DFT results

amorphous InGaZnO4 with a low mass density of 5.24 g cm⁻³, O atom (bonded to 1 In, 1 Ga and 1 Zn; 3.97 Å from the defect) at interstitial H (charge -1; as a hydroxyl; nearest metals Zn at 2.5 Å, In at 2.7 Å, Zn at 2.7 Å, Ga at 3.0 Å and Zn at 3.2 Å) / LAK on r²SCAN geometries (remark: such values missed their lab check; a learned potential made the glass; metals trap two of the electrons, and in HSE06 such forms are almost never as stable as charge +1; includes a lasting rearrangement of the glass; the sign means little, as η is near 1) / ¹⁷O quadrupolar coupling constant C_Q -4.04 MHz